Simulation summary

With transition-state theory on r2SCAN+rVV10 (no better than guessing on published processes), we obtain for the initial uptake of (2,4-dimethylpentadienyl)(ethylcyclopentadienyl)ruthenium after the inhibitor (dimethylamino)trimethylsilane (100 Pa; a layer with a one-molecule gap in each cell wherever it stays, which leaves SiOCH with none) on Cu(111) (bare) versus SiOCH, represented by methylated amorphous SiO2 with 2.8 Si–CH3 and 1.4 OH per nm² (precursor at 10 Pa) (remark: this method missed its lab check on sticking probabilities; first steps on ideal surfaces, not a film's selectivity; one patch of a glass that a learned potential made; the limits are for a further step that takes 1 s or no time; the slab may have a lower form; this approach missed its lab check on selectivity; uptake on Cu(111) may be too high; uptake on SiOCH may be too low) a lower limit of log10 of the uptake-rate ratio Cu(111)/SiOCH at 150 °C of 8.6 and an upper bound on log10 of the uptake-rate ratio, Cu(111) to SiOCH, at 150 °C of 10.1.